compound  system  functional  remark  energy of the conduction valley at 0.25 of the way from K to H relative to the band edge (undoped host) [eV]  change on doping in the energy of the conduction valley at 0.25 of the way from K to H relative to the band edge [eV]
2H-stacked WS₂ (P63/mmc) in which hafnium substitutes for 4.17% of the tungsten atoms (impurity density 7.7×10²⁰ cm⁻³)  bulk layered crystal, periodic array of neutral dopants, at the undoped r2SCAN+rVV10 lattice, no spin-orbit coupling  r2SCAN on r2SCAN+rVV10 geometries  not checked against measurements; its carriers just fill a band of the ordered array, and might be free in a random alloy  0.168  0.020